## bare Mo(110) vs. amorphous HfO$_2$ with 6.7 F per nm², initial uptake of MoCl5 with no inhibitor, precursor partial pressure 10 Pa
transition-state theory on optB88-vdW//r2SCAN+rVV10 (no better than guessing on published processes) results
remark: r2SCAN+rVV10 missed its lab check on sticking probabilities; first steps on ideal surfaces, not a film's selectivity; one patch of a glass that a learned potential made; the slab has a lower form; this approach missed its lab check on selectivity; uptake on Mo(110) may be too high; uptake on fluorinated HfO2 may be too low
decadic logarithm of the precursor uptake rate on Mo(110) divided by that on fluorinated HfO$_2$ at 250 °C: 0.1